Simulation summary

| crystal | space group | method | remark | ΔE_f [eV atom⁻¹] |
|---|---|---|---|---|
| tetragonal Ca₂BiF | P4/nmm | r2SCAN+D3(BJ)-ATM+SOC | - | -2.21 |
| monoclinic Cs₂BaCd₂Te₄ | C2/m | r2SCAN | - | -1.22 |
| trigonal In₂CuAu₃Sn₃ | P3m1 | HSE06 | doubtful: it includes the strain energy of another functional's geometry | -0.13 |
| orthorhombic NbCoP | Pnma | r2SCAN+rVV10 | - | -0.90 |
| monoclinic Zr₈PdPt₇Sn₂Ge₂Si₄ | Cm | HSE06 | - | -1.17 |
| orthorhombic In₂Al₂PSb₂As | Cmm2 | r2SCAN | - | -0.33 |
| RbNa2TaSe4 | I-42m | PET-MAD-S 1.6 (machine-learned potential) | - | -1.24 |
| SrPtAuSn2 | P4/nmm | r2SCAN | - | -0.75 |